First-principles data

zirconium titanium nitride Zr2TiN (Immm, #71), (010) slab, t_film = 6.1 Å
functional: DFT-PBEsol
work function: 3.33 eV

aluminium monoxycarbide (I-42d, #122)
functional: SevenNet-l3i5+D3(BJ) (machine-learned potential)
elastic modulus C44: 93.25 GPa
Poisson's ratio ν_H in the Hill approximation: 0.325

zirconium sulfide Zr2S3 (R-3, #148), hafnium replacing zirconium (Hf_Zr) (site 2 of 3), 1/16 substitution
functional: DFT (r2SCAN)
electronic density of states near the Fermi level (within about 0.4 eV): 0.412 states/eV per atom

SbS2, Bi substituting for S (next to 1 Sb) in a sheet, 1 in 20
functional: DFT (r2SCAN)
remark: doubtful
ionization energy: 4.75 eV

Zr3Ti2Pt intermetallic (Cmmm, #65)
functional: PET-OMat-S (machine-learned potential)
formation enthalpy: -0.33 eV/atom

mercury cadmium sulfide HgCd3S4 (Amm2, #38)
functional: PET-MAD-S 1.6+D3(BJ) (machine-learned potential)
isotropic shear modulus μ (Hill approximation): 12.73 GPa
E_VRH: 35.69 GPa
Poisson's ratio ν_H in the Hill approximation: 0.402
longitudinal sound velocity v_l (polycrystalline): 3.765 km s⁻¹
S-wave velocity of the polycrystalline material: 1.522 km s⁻¹
Θ_D (elastic): 175.1 K

Hf2Ir (I4/mcm)
functional: rev-vdW-DF2
electronic density of states near the Fermi level (within about 0.4 eV): 0.917 states/eV per atom

Ba2OFAt (C2/m), K substituting for Ba (5-fold site), 1 in 12
functional: hybrid DFT (HSE06)
computed maximum bandgap in the neighbourhood of the Fermi energy: 2.740 eV
computed energy separation between the highest filled and lowest empty states: 0.914 eV
total magnetization of the cell: 1 Bohr magnetons
maximum spin magnetic moment on a single atom: 0.601 Bohr magnetons

Sc5SeS5 (P-1, #2)
functional: BEEF-vdW
electronic density of states near the Fermi level (within about 0.4 eV): 0.408 states/eV per atom

Pd3Al intermetallic (I4/mcm, #140), tin replacing aluminum (Sn_Al), 1/8 substitution
functional: PET-OMat-S (machine-learned potential)
energy of substitution: 0.74 eV

CsCl-type PdSc, silver replacing palladium (Ag_Pd), Ag doping level: 6.25%
functional: DFT-PBEsol
electronic density of states near the Fermi level (within about 0.4 eV): 0.721 states/eV per atom

MnBaP2O7 (P-1, #2), neutral phosphorus-on-manganese antisite defect (P_Mn), 44-site supercell
functional: DFT-PBEsol
computed maximum bandgap in the neighbourhood of the Fermi energy: 1.227 eV
computed energy separation between the highest filled and lowest empty states: 1.227 eV

lanthanum hafnium germanide LaHfGe3 (P6_3/mmc, #194), (11-20) slab, t_film = 9.6 Å
functional: DFT (r2SCAN)
surface energy: 1.36 J m-2

molybdenum tungsten iron sulfide Mo5WFe2S8 (P1, #1)
functional: DFT (r2SCAN)
average distance between W and its 9 nearest neighbours: 2.553 Å

Hg5SeTe4 (I-4, #82)
functional: TPSS
remark: doubtful: it includes the strain energy of another functional's geometry
formation enthalpy: -0.13 eV/atom

iridium gallium sulfide IrGaS (Pmn2_1, #31)
functional: hybrid DFT (HSE06)
computed maximum bandgap in the neighbourhood of the Fermi energy: 1.263 eV
computed energy separation between the highest filled and lowest empty states: 1.263 eV